formula	space group	system	method	remark	result
β-Ga2O3	C2/m	As on O's site, on the O site with 3 Ga neighbours at a mean 1.91 Å, net spin 0 μB at charge +3 and 1 μB at charge +2, in a metastable form at charge +3	DFT-HSE06	it has rearranged away from the named sites; one charge is never the lowest (negative U); from an extrapolated curve; such barriers missed their lab check, and real ones can be far lower	classical electron-capture energy barrier from the crossing of the configuration-coordinate curves, initial charge +3 0.01 eV; Marcus barrier for electron capture in charge state +3 0.01 eV
α-quartz SiO2	P3221	Pt on Si's site, net spin 1 μB at charge +1 and 2 μB at charge 0	DFT-HSE06	the spin is unsure; a lower electronic state was found; from an extrapolated curve; such barriers missed their lab check, and real ones can be far lower	ΔE$_b$ for hole capture, q = 0 (classical, from potential energy curves along the configuration coordinate) 0.04 eV
monoclinic HfO2	P21/c	Hg on Hf's site, net spin 1 μB at charge -1 and 0 μB at charge -2	DFT-r2SCAN	such barriers missed their lab check, and real ones can be far lower	classical electron-capture energy barrier from the crossing of the configuration-coordinate curves, initial charge -1 2.06 eV
diamond cubic Si	-	Pt$_\text{Si}$, spin magnetic moments of 0 and 1 μB in charge states +2 and +1, respectively	HISS	from an extrapolated curve; such barriers missed their lab check, and real ones can be far lower	classical electron-capture energy barrier from the crossing of the configuration-coordinate curves, initial charge +2 2.28 eV
β-Si$_3$N$_4$	-	O$_\text{i}$, spin magnetic moments of 1 and 0 μB in charge states -1 and -2, respectively	DFT-HSE06	one charge is never the lowest (negative U); the carrier changes its orbital on the way; one vibration describes it poorly; from an extrapolated curve; such barriers missed their lab check, and real ones can be far lower	ΔE$_b$ for hole capture, q = -2 (classical, from potential energy curves along the configuration coordinate) 0.00 eV
4H-SiC	-	Be$_\text{C}$, k configuration on the C sublattice, M(q = -1) = 1 μ_B, M(q = -2) = 0 μ_B	DFT-HSE06	the same atoms are lower as another defect; from an extrapolated curve; such barriers missed their lab check, and real ones can be far lower	ΔE$_b$ for hole capture, q = -2 (classical, from potential energy curves along the configuration coordinate) 2.03 eV
monoclinic ZrO$_2$	P2$_1$/c, No. 14	V$_\text{O}$, O site in a shell of 3 Zr, mean radius 2.09 Å, charge states +1 and 0 with net moments of 1 μB and 0 μB respectively, the 0 state being metastable	DD-r²SCAN	such barriers missed their lab check, and real ones can be far lower	classical electron-capture energy barrier from the crossing of the configuration-coordinate curves, initial charge +1 0.11 eV; Marcus barrier for electron capture in charge state +1 0.08 eV
zinc-blende SiGe	F-43m	Pt on Si's site, an ordered alloy, net spin 1 μB at charge -1 and 0 μB at charge -2	HISS	the same atoms are lower as another defect; the spin is unsure; from an extrapolated curve; such barriers missed their lab check, and real ones can be far lower	ΔE$_b$ for hole capture, q = -2 (classical, from potential energy curves along the configuration coordinate) 1.65 eV